Calculated properties

We ran vdW-DF2 on Ti2Mo2AlC3 (space group P3m1) and found that its density of states within about 0.4 eV of the Fermi level is 0.424 states/eV per atom.

We ran DFT (PBEsol) on the point defect Pd$_\text{Ni}$ (site 4 of 4) in trigonal RuCo$_{7}$Ni$_{4}$ (space group P3m1, #156) (Pd doping level: 8.33%) and found that its density of states within about 0.4 eV of the Fermi level is 1.110 states/eV per atom, its spin polarisation near the Fermi level is -47.12 %, its net spin moment of the cell is 39.63 μB and its largest spin moment on one atom is 1.686 μB.

When hexagonal Ti$_{4}$AlC$_{3}$ (space group P6$_{3}$/mmc, #194) is calculated with TM, the density of states within about 0.4 eV of the Fermi level is 0.279 states/eV per atom.

We ran DFT (r2SCAN) on monoclinic ordered Ta$_{0.5}$Nb$_{0.5}$AsSe (space group C2/c, #15) and found that its density of states within about 0.4 eV of the Fermi level is 0.514 states/eV per atom.

We ran hybrid DFT (HSE06) on the point defect Si$_\text{Ge}$ (site 2 of 3) in monoclinic LaYRh$_{2}$Ge$_{4}$ (space group C2/m, #12) (1/16 substitution) and found that its density of states within about 0.4 eV of the Fermi level is 0.300 states/eV per atom.

When Bi substituting for Ge in Sc4Rh7Ge6 (space group Im-3m) (16.7% Bi) is calculated with r²SCAN+SOC, the density of states within about 0.4 eV of the Fermi level is 0.379 states/eV per atom.

When the point defect Sb$_\text{Se}$ in monoclinic Cu$_{2}$InSeS$_{2}$ (space group Cc, #9) (1/6 substitution) is calculated with hybrid DFT (HSE06), the density of states within about 0.4 eV of the Fermi level is 0.315 states/eV per atom.

We ran hybrid DFT (HSE06) on the point defect Pt$_\text{Ag}$ in orthorhombic Ag$_{2}$Cu$_{3}$Al$_{8}$ (space group Cmmm, #65) (1/4 substitution) and found that its density of states within about 0.4 eV of the Fermi level is 0.221 states/eV per atom.

When the point defect Ga$_\text{Al}$ (5-fold site) in orthorhombic Ba$_{2}$MgAl$_{3}$Ge$_{4}$ (space group C222, #21) (1/9 substitution) is calculated with DFT-LDA, the density of states within about 0.4 eV of the Fermi level is 0.306 states/eV per atom.

We ran r²SCAN+rVV10 on Be substituting for Co in C15 TiCo2 (space group Fd-3m) (1 in 16) and found that its density of states within about 0.4 eV of the Fermi level is 1.278 states/eV per atom.

When Ca2Mg3Ag (space group P63/mmc) is calculated with HISS, the density of states within about 0.4 eV of the Fermi level is 0.499 states/eV per atom.

We ran BLYP on the point defect V$_\text{O}^{0}$ (3-fold site) in rhombohedral PtAgBi$_{2}$O$_{6}$ (space group R3, #146) (calculated in a cell of 30 atoms) (remark: doubtful: the average over energy may be far from the value at the Fermi level itself, and can even change the other way) and found that its density of states within about 0.4 eV of the Fermi level is 0.367 states/eV per atom.

When the point defect V$_\text{S}^{0}$ in tetragonal Y$_{2}$SiS (space group I4$_{1}$/amd, #141) (calculated in a cell of 32 atoms) is calculated with DFT (r2SCAN), the density of states within about 0.4 eV of the Fermi level is 0.270 states/eV per atom.

We ran hybrid DFT (HSE06) on In substituting for Si in CsCl-type RuSi (space group Pm-3m) (1 in 16) and found that its density of states within about 0.4 eV of the Fermi level is 0.102 states/eV per atom.

We ran DFT (PBEsol) on the point defect Fe$_\text{Mg}$ in tetragonal MgTi$_{2}$O$_{4}$ (space group I4$_{1}$/amd, #141) (1/4 substitution) and found that its density of states within about 0.4 eV of the Fermi level is 0.574 states/eV per atom, its spin polarisation near the Fermi level is -13.67 %, its net spin moment of the cell is 2.005 μB and its largest spin moment on one atom is 2.897 μB.

We ran hybrid DFT (HSE06) on the point defect V$_\text{Nb}^{0}$ (site 4 of 5) in orthorhombic Nb$_{11}$W (space group Immm, #71) (calculated in a cell of 36 atoms) and found that its density of states within about 0.4 eV of the Fermi level is 1.044 states/eV per atom.

When orthorhombic Mn$_{6}$Al$_{11}$Tl (space group Amm2, #38) (middle impurity pair) is calculated with HSE03 (remark: not the ground state), the density of states within about 0.4 eV of the Fermi level is 0.430 states/eV per atom, the spin polarisation near the Fermi level is -25.72 %, the net spin moment of the cell is 38.11 μB and the largest spin moment on one atom is 3.720 μB.

We ran DFT (PBEsol) on Ba2ZnGa3Al4 (space group P-4m2) and found that its density of states within about 0.4 eV of the Fermi level is 0.297 states/eV per atom.

When CaLaY2Ru (space group P4/mmm) is calculated with DFT (r2SCAN), the density of states within about 0.4 eV of the Fermi level is 0.970 states/eV per atom.

When Ti5GaSb2 (space group I4/mcm) is calculated with N12, the density of states within about 0.4 eV of the Fermi level is 0.998 states/eV per atom.

We ran DFT (r2SCAN) on Sc substituting for Ti in TiTaAl4 (space group Cmcm) (1 in 6) and found that its density of states within about 0.4 eV of the Fermi level is 0.386 states/eV per atom.

When the point defect Mo$_\text{Mn}$ in rhombohedral Mn$_{2}$Co$_{4}$AlGe (space group R-3m, #166) (1/8 substitution) is calculated with DFT (PBEsol), the density of states within about 0.4 eV of the Fermi level is 0.450 states/eV per atom, the spin polarisation near the Fermi level is 69.47 %, the net spin moment of the cell is 35 μB and the largest spin moment on one atom is 2.893 μB.

When Br substituting for S (site 2 of 4) in Hf4S4SeTe3 (space group P3m1) (1 in 12) is calculated with r²SCAN+D3(BJ), the density of states within about 0.4 eV of the Fermi level is 0.300 states/eV per atom.

When Bi substituting for Al in A15 V3Al (1 in 8) is calculated with MS0, the density of states within about 0.4 eV of the Fermi level is 1.178 states/eV per atom, the spin polarisation near the Fermi level is -13.08 % and the largest spin moment on one atom is 0.460 μB.